First-principles data

CoPdNi4 (Cmmm, orthorhombic), (001) biaxial strain, ε = +1.5% / EAM (force field) / lowest q = 0 optical phonon frequency ν_opt (minus sign if imaginary) 132.8 cm⁻¹